Simulation summary

r2SCAN gives orthorhombic MgSiN2 in Pna21 a hole Fröhlich polaron binding energy of 200 meV and a Fröhlich binding energy for electrons of 91 meV.
r2SCAN predicts that zinc diarsenide in P2$_{1}$/c, No. 14 has a hole Fröhlich polaron binding energy of 4 meV and a Fröhlich binding energy for electrons of 2 meV.
r2SCAN predicts that Ga$_{4}$SbAs$_{3}$ in P-43m, No. 215 has a hole Fröhlich polaron binding energy of 4 meV and a Fröhlich binding energy for electrons of 1 meV.
r2SCAN predicts that GaAlN2 in P3m1 has a hole Fröhlich polaron binding energy of 140 meV and a Fröhlich binding energy for electrons of 57 meV.
r2SCAN predicts that strontium zinc oxide in Pnma, No. 62 has a hole Fröhlich polaron binding energy of 325 meV and a Fröhlich binding energy for electrons of 95 meV.
r2SCAN predicts that In$_{2}$Se$_{5}$ in Cc, No. 9 has a hole Fröhlich polaron binding energy of 36 meV and a Fröhlich binding energy for electrons of 14 meV.
r2SCAN predicts that 3R-molybdenum diselenide in R3m, No. 160 has a hole Fröhlich polaron binding energy of 1 meV and a Fröhlich binding energy for electrons of 1 meV.
r2SCAN gives Ag$_{2}$SiS$_{3}$ in P2$_{1}$/c, No. 14 a hole Fröhlich polaron binding energy of 56 meV and a Fröhlich binding energy for electrons of 22 meV.
r2SCAN gives Al$_{3}$CuAs$_{2}$Se$_{2}$ in P-4m2, No. 115 a hole Fröhlich polaron binding energy of 20 meV and a Fröhlich binding energy for electrons of 17 meV.
r2SCAN gives hafnium titanate in P-1, No. 2 a hole Fröhlich polaron binding energy of 228 meV and a Fröhlich binding energy for electrons of 391 meV.
r2SCAN predicts that Al$_{2}$GaAs$_{3}$ in Cc, No. 9 has a hole Fröhlich polaron binding energy of 11 meV and a Fröhlich binding energy for electrons of 9 meV.
r2SCAN gives Ga$_{7}$BN$_{8}$ in Cm, No. 8 a hole Fröhlich polaron binding energy of 119 meV and a Fröhlich binding energy for electrons of 47 meV.
r2SCAN gives InVO4 in Cmcm a hole Fröhlich polaron binding energy of 173 meV and a Fröhlich binding energy for electrons of 268 meV.
r2SCAN predicts that calcium scandate in Pnma, No. 62 has a hole Fröhlich polaron binding energy of 305 meV and a Fröhlich binding energy for electrons of 203 meV.
r2SCAN gives chalcopyrite InAlAs2 in I-42d a hole Fröhlich polaron binding energy of 10 meV and a Fröhlich binding energy for electrons of 4 meV.
r2SCAN gives GeSiO4 in P3121 a hole Fröhlich polaron binding energy of 583 meV and a Fröhlich binding energy for electrons of 144 meV.